DFT results

At the SevenNet-0 (machine-learned potential) level, the (010) surface plane of MgZn3O4 [No. 38] (4.0 Å film) shows a surface energy of 2.41 J/m2.
According to PET-OMat-S (machine-learned potential), the (010) surface plane of ScAlN2 [No. 8] (5.1 Å film) has a surface energy of 1.65 J/m2.
According to PBE, the (001) surface plane of rock-salt lead monosulfide [No. 225] (14.6 Å film) (remark: doubtful: it includes the strain energy of another functional's geometry) has a surface energy of 0.17 J/m2.
According to PBEsol, the (100) surface of In [I4/mmm] (8.4 Å film) has a surface energy of 0.46 J/m2. Measurements on In (I4/mmm) find a mean surface energy of 0.674 J/m² (high temperature, near melting point).
According to PBEsol, the (110) surface plane of gold [No. 229] (4.6 Å film) has a surface energy of 1.06 J/m2. Experiment gives Au (Fm-3m) a mean surface energy of 1.4 J/m² (solid-vapor).
At the r2SCAN+D3(BJ) level, the (110) surface plane of zinc-blende copper monoiodide (10.6 Å film) (remark: doubtful: it includes the strain energy of another functional's geometry) shows a surface energy of 0.28 J/m2.
At the PBEsol level, the (001) surface of γ-SnF2 [P41212] (8.2 Å film) shows a surface energy of 0.08 J/m2.
At the r²SCAN level, the (110) surface plane of cadmium pyrovanadate [No. 12] (11.1 Å film) shows a surface energy of 0.53 J/m2.
According to EAM (force field), the (0001) surface of CoNi2 [P-3m1] (12.0 Å film) has a surface energy of 2.76 J/m2.
At the SevenNet-l3i5 (machine-learned potential) level, the (010) surface plane of modderite (cobalt monoarsenide) (5.2 Å film) shows a surface energy of 1.12 J/m2.
At the r2SCAN+D3(BJ) level, the (001) surface plane of plumbous fluoride [No. 92] (6.0 Å film) (remark: doubtful: it includes the strain energy of another functional's geometry) shows a surface energy of 0.50 J/m2.
At the PET-MAD-S 1.6 (machine-learned potential) level, the (010) surface plane of W3GeSi5 [No. 44] (9.8 Å film) shows a surface energy of 2.97 J/m2.
According to PBE, the (11-20) surface plane of HfNbCN [No. 160] (9.6 Å film) has a surface energy of 2.77 J/m2.
At the PBE level, the (11-20) surface plane of gallium monoselenide [No. 194] (3.8 Å film) shows a surface energy of 0.13 J/m2.
At the PBEsol level, the (110) surface of PtCuO2 [Pmna] (6.6 Å film) shows a surface energy of 1.37 J/m2.
At the PBEsol level, the (010) surface of Co3B [Pnma] (9.8 Å film) shows a surface energy of 3.33 J/m2.